Computed values

compound; symmetry; theory; remark; theoretical band gap [eV]
Pb₃MgS₄; Amm2; r2SCAN0+SOC; doubtful: the k-points may have missed a band edge, or a crossing of bands; 1.9
Sb2Se2Te; R-3m; HSE06+D3(BJ); -; 0.7